Calculated properties

Within PBE, the (100) tetragonal Ag1 Al1 Cu1 surface (I4mm, no. 107) (4.7 Å film) is found to have a work function φ of 4.23 eV.
Within PBE, a (0001) film of Ag3 Au1 (about 7 Å thick, with Cu for the outermost Ag) is found to have a work function φ of 4.78 eV.